SrAgZn2F8 (space group I-4) was studied in r2SCAN, where its electron mass (in the ab plane) equals 5.1 m_e. LiFe3Cl8 (space group C2/m) was studied in HSE06, where its theoretical band gap equals 1.7 eV.